Simulation summary

AuCu3-type uranium trialuminide was studied in r²SCAN, where its net spin moment equals 0.00 μB/atom.

GeSiSe4 (I-4) was studied in r²SCAN, where its net spin moment equals 0.00 μB/atom.

CSiTiV (P3̄m1) was studied in r²SCAN, where its net spin moment equals 0.00 μB/atom.

IrNi₁₅O₄₈Sr₁₆ (P1̄) was studied in r2SCAN+U (remark: the magnetic order is undecided), where its net spin moment equals 0.01 μB/atom.

Within GGA-PBEsol, perovskite-type BLuRh₃ is found to have a net spin moment of 0.00 μB/atom.

Within r²SCAN, Br₆Li₃Lu (C2) is found to have a net spin moment of 0.00 μB/atom.

Within r²SCAN, MnSn4 (I4/mmm) is found to have a net spin moment of 0.70 μB/atom.

Within r²SCAN, Sr2Au3Si (Cm) is found to have a net spin moment of 0.00 μB/atom.

Within r2SCAN+rVV10, Y3CrC3 (Cmcm) is found to have a net spin moment of 0.08 μB/atom.

AlSe (P63/mmc) was studied in r2SCAN+rVV10, where its net spin moment equals 0.00 μB/atom.

Li₂NiO₃ (C2/m) was studied in r²SCAN, where its net spin moment equals 0.00 μB/atom.

V3W (Cmmm) was studied in r²SCAN, where its net spin moment equals 0.00 μB/atom.